r²SCAN+rVV10 run on monoclinic Cr1 Cu1 Rb1 S1 Te2 (No. 11) finished: computed fundamental gap including spin–orbit effects = 0.00 eV
r2SCAN run on tetragonal Al3 Au1 Ni2 (No. 123) finished: computed fundamental gap including spin–orbit effects = 0.00 eV
r2SCAN run on monoclinic Cr1 O1 Te2 Y1 (No. 12) finished: computed fundamental gap including spin–orbit effects = 0.00 eV
r2SCAN run on orthorhombic Cu5 Sn1 Th1 (No. 62) finished: computed fundamental gap including spin–orbit effects = 0.00 eV
r2SCAN run on orthorhombic Ga1 Ir3 Y4 (No. 25) finished: computed fundamental gap including spin–orbit effects = 0.00 eV
r2SCAN run on monoclinic Nb1 Ru3 Ta6 (No. 11) finished: computed fundamental gap including spin–orbit effects = 0.00 eV
r2SCAN run on triclinic Ag4 Au7 Pt1 (No. 2) finished: computed fundamental gap including spin–orbit effects = 0.00 eV
r2SCAN run on tetragonal Au1 Sc5 Se4 (No. 87) finished: computed fundamental gap including spin–orbit effects = 0.00 eV